DFT results

r2SCAN meta-GGA predicts that RhPdBi (space group P4/nmm) has a width of the hyperbolic region of 0.05 eV and a ⟨ε2^inter⟩ (800–2500 nm) of 40.